Simulation summary

(001)-oriented Ti2TlRbO5 surface in C2/m by r²SCAN -> ionization energy 5.69 eV
Zr10RbO4N8 in P2/m by r²SCAN -> volume 13.7 Å³/atom